Computed values

Ta(HCl)NCl<sub>3</sub> adsorbed on the nitrogen-terminated (10-11) face of epsilon-phase TaN was studied in rev-vdW-DF2 (remark: some starts fell apart, so it may be short-lived), where its Ta–N bond length in the adsorbate equals 1.87 Å.